First-principles data

## Sc4AsSb3 (Cmmm)
hybrid DFT (HSE06) results
compression modulus: 76 GPa

## Y2Sc2Ge2N (I4/mmm)
PET-OMat-S (machine-learned potential) results
compression modulus: 88 GPa

## monoclinic La4S2SeTe3 (Pm, No. 6)
PET-OMat-S+D3(BJ) (machine-learned potential) results
compression modulus: 28 GPa

## tetragonal ordered GaP0.2As0.8 (I-4, No. 82)
GFN1-xTB (tight binding) results
compression modulus: 59 GPa

## orthorhombic Fe2Ni9V (Immm, No. 71)
DFT (PBEsol) results
compression modulus: 228 GPa

## tetragonal InZnZr2 (I4/mmm, No. 139)
MACE-MPA-0 (machine-learned potential) results
compression modulus: 90 GPa

## rhombohedral Bi4Rh4S3Se (R3, No. 146)
DFT (PBEsol) results
compression modulus: 127 GPa

## trigonal Ge7Si4Sn (P3m1, No. 156)
PET-MAD-S 1.6 (machine-learned potential) results
compression modulus: 68 GPa

## Ta3NbMn2 (Fmm2)
MACE-MPA-0 (machine-learned potential) results
compression modulus: 237 GPa

## tetragonal In2Pd (I4/mcm, No. 140)
hybrid DFT (HSE06) results
compression modulus: 83 GPa

## tetragonal OPoSr2 (P4/nmm, No. 129)
PET-MAD-S 1.6 (machine-learned potential) results
compression modulus: 48 GPa

## monoclinic ordered Sn0.5Si0.5O2 (P2/c, No. 13)
rigid-ion Morse (force field) results
compression modulus: 123 GPa

## tetragonal CdIn2LaZn (I4mm, No. 107)
SevenNet-0 (machine-learned potential) results
compression modulus: 56 GPa

## monoclinic Cd3MgSe3Te3Zn2 (Cm, No. 8)
DFT (PBEsol) results
compression modulus: 46 GPa

## orthorhombic Al2CaO4 (Cmcm, No. 63)
MACE-MPA-0 (machine-learned potential) results
compression modulus: 181 GPa

## triclinic AgCuGePbS3Se (P1, No. 1)
PET-OMat-S (machine-learned potential) results
compression modulus: 19 GPa

## wurtzite CGe (P63mc, No. 186)
DFT (PBEsol) results
compression modulus: 186 GPa

## monoclinic GeLi2S2Se2Zn (C2, No. 5)
DFT (PBEsol) results
compression modulus: 44 GPa

## rhombohedral CdO8S2Sr (R-3, No. 148)
DFT (PBEsol) results
compression modulus: 61 GPa

## tetragonal AlCaGa2Zn (I-4m2, No. 119)
hybrid DFT (HSE06) results
compression modulus: 63 GPa

## orthorhombic MoSi2Zr (Pmm2, No. 25)
DFT (PBEsol) results
compression modulus: 160 GPa

## TaNb5N6 (P-6)
DFT (PBEsol) results
compression modulus: 310 GPa

## monoclinic AsBa2Cl2SbSr2 (P2/m, No. 10)
MACE-MPA-0 (machine-learned potential) results
compression modulus: 23 GPa

## tetragonal Al2BeN4Si (I-42m, No. 121)
SevenNet-0 (machine-learned potential) results
compression modulus: 199 GPa